First-principles data

Crystal; System; Functional; Remark; Result
non-crystalline InGaZnO4; "Zn atom (bonded to 3 O; to 4 O without the defect; 2.32 Å from the defect) at an O vacancy (charge 0; the missing O was bonded to 1 In, 1 Ga and 1 Zn; nearest metals In at 1.4 Å, Ga at 1.6 Å, Zn at 2.3 Å, Zn at 2.8 Å and Zn at 3.0 Å)"; DFT-r2SCAN; "such values missed their lab check; a learned potential made the glass"; "⁶⁷Zn NQCC (C_Q) 50.2 MHz; electric field gradient asymmetry parameter 0.54"
amorphous mixed oxide of indium, gallium and zinc in the atomic proportions 1:1:2; Zn atom (bonded to 4 O at 1.91 to 2.03 Å), defect-free, quenched sample 5; r2SCAN with semicore states; "such values missed their lab check; a learned potential made the glass"; ⁶⁷Zn NQCC (C_Q) 18.3 MHz
amorphous mixed oxide of indium, gallium and zinc in the atomic proportions 5:1:6; "Zn atom (bonded to 4 O; 3.97 Å from the defect) at an O vacancy holding one H (charge -1; as H on metal; the missing O was bonded to 2 In and 2 Zn; nearest metals Zn at 1.8 Å, In at 2.0 Å, Zn at 2.3 Å, In at 2.7 Å and In at 3.7 Å)"; DFT-r2SCAN; "such values missed their lab check; a learned potential made the glass; it may ionize in a larger cell; metals trap two of the electrons, and in HSE06 such forms are almost never as stable as charge +1"; "⁶⁷Zn NQCC (C_Q) -22.5 MHz; electric field gradient asymmetry parameter 0.45"
amorphous mixed oxide of indium, gallium and zinc in the atomic proportions 1:1:4; Zn atom (bonded to 4 O at 1.90 to 2.02 Å), defect-free, quenched sample 1; DFT-r2SCAN; "such values missed their lab check; a learned potential made the glass"; "⁶⁷Zn NQCC (C_Q) -17.9 MHz; electric field gradient asymmetry parameter 0.31"